Simulation summary

We ran DFT-LDA on NbMoSe2S2 [P3m1] and found that its DOS within ~0.2 eV of E_F is 0.475 states/eV per atom.

When BaAgVF7 [C2] is calculated with PBE+U, the mean atomic volume is 15.7 Å^3/atom.

When GaSc2InN4 [P4/mmm] is calculated with SevenNet-0 (machine-learned potential), the elastic modulus C44 is 106.2 GPa.

We ran PBE+D3(BJ) on LiAlBr4 [Cmmm] and found that its average electron effective mass is 0.33 m₀.

When KO3I (triclinic, P1) is measured, the density is 3.89 g/cm³. We ran DFT (PBE) on rhombohedral KO3I and found that its volumetric mass density is 3.773 g/cm^3, its average distance from each atom to its closest neighbor is 2.057 Å, its a-axis lattice constant is 6.290 Å, its unit cell dimension c is 8.246 Å and its average distance from the I site to its 3 nearest neighbors is 1.839 Å.

We ran DFT (PBE) on HfZrGeSiO8 [I-4] (+1.5% uniaxial strain along [100]) (remark: doubtful) and found that its average electron effective mass is 1.56 m₀.

We ran DFT (PBE) on MgZn3O4 [Pm] and found that its directionally averaged hole effective mass (harmonic mean) is 0.619 m₀.

When HfTiO4 [P-4m2] (at 5 GPa) is calculated with MACE-MPA-0 (machine-learned potential), the mean atomic volume is 10.4 Å^3/atom.